Computed values

r²SCAN+rVV10 gives Fm-3m Pt(100) on Fd-3m NdMg2(100) a work of separation of 4.45 J/m², a shortest distance across of 2.57 Å and a contact potential of 2.77 eV. r²SCAN+rVV10 gives R-3m RbNdS2(0001) on P63mc CdSe(10-10) a work of separation of 0.255 J/m², a shortest distance across of 3.62 Å and an interface dipole of -2.20 eV. r²SCAN+rVV10 with HSE06 band edges gives P63/mmc GaSe(0001) on P42/mnm TiO2(110) a valence offset (film less substrate) of 2.55 eV and a conduction offset (film less substrate) of 0.972 eV. r²SCAN+rVV10 with HSE06 band edges predicts that Pnma LaYO3 (110) on Fm-3m Li2Te (111) has a valence offset (film less substrate) of -1.82 eV and a conduction offset (film less substrate) of 1.62 eV. r²SCAN+rVV10 predicts that Fm-3m BaO (100) deposited on P4_2/nmc HfO2 (100), coincidence cell 2 has a work of separation of 1.42 J/m², a shortest distance across of 2.05 Å and an interface dipole of -2.31 eV. r²SCAN predicts that CaTaB4 (space group P6/mmm) has an energy of formation of -0.59 eV/atom. r²SCAN+rVV10 gives P63mc ZnO(10-10) on I4/mmm Ca2ZnN2(110) a work of separation of 1.60 J/m², a shortest distance across of 2.14 Å and an interface dipole of 2.18 eV. r²SCAN+rVV10 predicts that 1L PdSe2/TaSe2 has a unrelaxed work of separation of 0.303 J/m², a spacing of 3.10 Å, a work function of the contact of 5.60 eV and a change of vacuum level on adding the sheet of -0.176 eV. r²SCAN+rVV10 with HSE06 band edges gives Fm-3m RbH(110) on F-43m CdSe(110), fit 3 a valence offset (film less substrate) of -0.866 eV and a conduction offset (film less substrate) of 1.65 eV. r²SCAN+rVV10 gives I-4 Ni3P (110) deposited on I4/mmm WSi2 (001) a work of separation of 3.17 J/m², a shortest distance across of 2.17 Å and a contact potential of 0.252 eV. r²SCAN+rVV10 with HSE06 band edges predicts that the P2_13 CoSi (100)/I-42d AgGaSe2 (101) contact (remark: this method failed a lab check: a barrier's change between two metals on one substrate) has an electron barrier of 0.427 eV and a hole barrier of 0.962 eV. r²SCAN+rVV10 gives I4/mcm W5Si3(110) on P3121 AlAsO4(01-12) a shortest distance across of 1.92 Å and an interface dipole of -1.33 eV.